formula; space group; case; expt.; method; remark; result
V2O5; Pmm2; -; V2O5 (Pmmn): density = 3.4 g/cm³ (given as relative density); GGA-PBEsol; -; "density 4.091 g cm⁻³; mean nearest-neighbour (NN) spacing 1.747 Å; lattice parameter a 3.553 Å; b-axis length 6.985 Å; c-axis lattice parameter 5.950 Å; average distance from the V site to its first coordination shell 1.899 Å"
Mg6AuAg; P4/mmm; P4/mmm chemical order, 67% hetero-pairs; -; r²SCAN+D4; -; average DOS within approximately ±0.4 eV of the Fermi level 0.311 states/eV per atom
Mg2SnGeO6; R3; -0.8% uniaxial strain along [1-100]; -; GGA-PBEsol; -; CBM effective mass 0.31 m₀
Mn2FeNi; P4/mmm; -; -; GGA-PBE; doubtful; volume per atom 10.5 Å³/atom
CdF2; -; sheet; -; r²SCAN; -; electron affinity 4.57 eV
Ba3ZrTi2O9; P4/mmm; -; -; rigid-ion Morse (force field); -; volume per atom 13.5 Å³/atom
InHgH2O2; C2; -; -; GGA-PBEsol; -; "density 7.420 g cm⁻³; mean nearest-neighbour (NN) spacing 1.457 Å; b-axis length 6.618 Å; c-axis lattice parameter 2.818 Å; β (conventional cell) 92.59 deg; average nearest-neighbor distance at the 2-coordinate Hg site 2.579 Å"
PtSi; F-43m; -; PtSi (B31, Pnma): band gap = 0 eV (a metal, no gap); GGA-PBE; -; calculated band gap Eg 0.00 eV
RhCoAu2; C2/m; same cell size and shape as RhCoPt2; -; r²SCAN; -; magnetic moment per atom 0.69 Bohr magnetons per atom
Ga2Al2Se3S; P3m1; external pressure of 1.5 GPa; -; DFT-LDA; -; volume per atom 22.0 Å³/atom
YInN2; Cmmm; -; -; GGA-PBEsol; -; hole effective mass (harmonic mean over directions) 0.493 m₀
Hf2TiMoSi4; Pmmm; -; -; PET-OMAD-S (machine-learned potential); -; volume per atom 15.6 Å³/atom
Ba2YNbO6; Fm-3m; +0.75% equibiaxial strain in (110); -; SevenNet-0 (machine-learned potential); -; "strain energy Es 1.291 meV per atom; average in-plane stress (tensile positive) 1.731 GPa"
GeGa; I-4m2; -; -; GGA-PBE; -; volume per atom 19.2 Å³/atom
Ca2CdZnS4; P4/mmm; -; -; GGA-PBE; -; ΔHf -1.25 eV per atom
Ca6Y2Co4O15; C2; -; -; r²SCAN; -; largest on-site spin moment 2.950 Bohr magnetons